When Ag2In (Fd-3m, #227) is calculated with MS-PBEl, the V/N is 19.9 Å3/atom. We ran DFT (PBEsol) on BaSrZn4 (Immm) and found that its V/N is 25.4 Å3/atom. We ran MACE-MPA-0 (machine-learned potential) on RbCd4P2As (R-3m) and found that its V/N is 26.7 Å3/atom. When Sn5STe4 (R-3m, #166) is calculated with DFT (PBEsol), the V/N is 29.4 Å3/atom.